Computed values

Task: estimate the r2SCAN+rVV10 result for a neutral N vacancy (site 2 of 4) in GaAl5N4P2 (P3m1) (36-atom cell, from the pure elements).
Answer: energy of formation 5.75 eV

Task: estimate the r²SCAN result for a V_Al^0 center (3-fold site) in Al3Pt (Cmcm, #63) (supercell of 32 atoms, under aluminum-rich conditions).
Answer: energy of formation 1.29 eV

Task: estimate the PET-OMat-S (machine-learned potential) result for an As_Ti^0 center (5-fold site) in As2ScTi3 (I4mm, #107) (30-atom cell, μi = μi(pure element)).
Answer: energy of formation 2.22 eV

Q: What does r2SCAN+rVV10 give for a V_Ru^0 center (site 2 of 3) in CrRu5Si4 (P4/mmm, #123) (40-atom cell, μi = μi(pure element)) (remark: not the ground state; doubtful: it includes the strain energy of another functional's geometry)?
A: The energy of formation is 2.26 eV.